compound; symmetry; case; method; ¹⁷O quadrupole coupling constant [MHz]; net spin within the atom's Voronoi cell [electrons]
monoclinic HfO2; P21/c; In on Hf's site next to Ta on Hf's site, charge +1, spin 1/2, about C1 symmetry, nucleus: O with 2 Hf at 2.14 to 2.23 Å and 1 In at 2.20 Å, with the most spin; r²SCAN on HSE06 geometries; -11.3; 0.695